Simulation summary

Sr6TiO8 [Fm-3m] / WC (remark: doubtful: it includes the strain energy of another functional's geometry) / ΔHf: -3.15 eV/atom
beryllium telluride [F-43m], tellurium-site phosphorus, substitution level 1/27 / mBEEF (remark: doubtful: it includes the strain energy of another functional's geometry) / substitutional energy: 1.28 eV